DFT results

We ran GGA-PBEsol on YCuOS (space group Pmm2) (+0.8% (001) biaxial strain) and found that its V/N is 16.7 Å^3/atom.